Simulation summary

When the etch step *Ga + *OH + HF(g) + H2O(g) → *Ga-F + H2O(g) + H2O(g) (HF turning OH into H2O, with H2O as the proton's relay) on GaAs(110), with one OH on each top Ga and one H on each top As (1.35 nm² cell) is calculated with r2SCAN+rVV10 (remark: the surface is metastable, as it has a lower form), the bond distance of the new Ga–F bond in the final state is 1.77 angstrom.